First-principles data

Crystal, Symmetry, System, Method, Remark, Result
tridymite-type aluminum phosphate, P6₃mc, +2.4% biaxial strain in the (0001) plane, PBE+D4, doubtful, hole conductivity effective mass (directional harmonic mean) 1.740 mₑ
ordered LiCl₀.₇₅Br₀.₂₅, C2/m, -, PBE, doubtful, hole conductivity effective mass (directional harmonic mean) 1.050 mₑ
GeSi3O8, P3, -, PBE+D3(BJ), -, hole conductivity effective mass (directional harmonic mean) 1.924 mₑ
ScTaO4, P21/c, on the lattice of YTaO4, r2SCAN, -, hole conductivity effective mass (directional harmonic mean) 2.559 mₑ
Cd3Zn3S5Se, Cm, +1% biaxial strain in the (001) plane, PBEsol, -, hole conductivity effective mass (directional harmonic mean) 0.328 mₑ; strain energy Es 1.306 meV atom⁻¹; average in-plane stress (tensile positive) 1.039 GPa
ZrGeO₄ (zirconium germanate), Pmn2₁, -1.5% biaxial strain in the (100) plane, r2SCAN, -, hole conductivity effective mass (directional harmonic mean) 1.751 mₑ; strain energy Es 6.362 meV atom⁻¹; average in-plane stress (tensile positive) -5.938 GPa
Si2CN4, Aea2, +1.2% biaxial strain in the (001) plane, GFN1-xTB (tight binding), doubtful, hole conductivity effective mass (directional harmonic mean) 2.647 mₑ
cristobalite-type boron phosphate, I4̄, "+1% uniaxial strain along [100], other dimensions held", PBE, doubtful, hole conductivity effective mass (directional harmonic mean) 3.856 mₑ
Cd4SbB3O10, Cm, -3% biaxial strain in the (010) plane, PBE, doubtful, hole conductivity effective mass (directional harmonic mean) 2.519 mₑ; strain energy Es 12.10 meV atom⁻¹
ordered Cd₀.₇₅Zn₀.₂₅Se, P3m1, +4.5% shear strain between [11-20] and [1-100], PBEsol, -, hole conductivity effective mass (directional harmonic mean) 0.137 mₑ
Ti₄PdPt₃Sn₄, P4̄3m, -, BLYP, -, hole conductivity effective mass (directional harmonic mean) 0.806 mₑ
ScPbPBr₂, P6̄m2, -, GLLB-SC, doubtful, hole conductivity effective mass (directional harmonic mean) 1.329 mₑ
ordered Sn₁.₅Ge₀.₅SiN₄, Pm, "+2% uniaxial strain along [001], other dimensions held", PBE, doubtful, hole conductivity effective mass (directional harmonic mean) 2.101 mₑ
w-boron nitride, P6₃mc, -, LDA, -, hole conductivity effective mass (directional harmonic mean) 0.699 mₑ
TiSiC₂, P6₃mc, -1.5% biaxial strain in the (0001) plane, LDA, -, hole conductivity effective mass (directional harmonic mean) 0.410 mₑ
LaLuS₃, C2/m, -, PBEsol, -, hole conductivity effective mass (directional harmonic mean) 0.411 mₑ